compound; space group; system; functional; remark; mean outward NN displacement Δr around the defect [angstrom]; maximum host-atom displacement Δr_max [angstrom]
Al5InAs6; P1, No. 1; neutral As vacancy (site 2 of 6), 24-atom cell; r2SCAN meta-GGA; -; -0.091; 0.963
ordered Hf0.8Ti0.2S2; P-1, No. 2; neutral S vacancy (site 2 of 5), 30-atom cell; PBE+D3(BJ); -; 0.292; 0.347
ordered Mg0.5Zn0.5Te; P3m1, No. 156; neutral Te-on-Zn antisite, 36-atom cell; DFT (PBEsol); -; 0.316; 0.425
Nb2W3; Fmmm; neutral W vacancy (14-fold site), 35-atom cell; r2SCAN meta-GGA; -; -0.028; 0.073
cobalt(II,III) oxide (Co3O4); I41/amd, No. 141; neutral O vacancy, 28-atom cell; DFT (PBE); doubtful: the cells may be in different spin or electronic states, so their differences needn't come from the stated change; -0.088; 0.156
MgZn5Se3Te3; P3m1; neutral Mg-on-Te antisite (next to 3 Mg and 1 Zn), 36-atom cell; DFT (PBEsol); -; 0.017; 0.345
WGeSi; Cm, No. 8; neutral W vacancy (next to 8 Ge and 2 Si), 36-atom cell; r2SCAN meta-GGA; -; -0.049; 0.102
Zr2As3Se; P4mm, No. 99; neutral As-on-Se antisite, 24-atom cell; DFT (PBE); -; -0.027; 0.035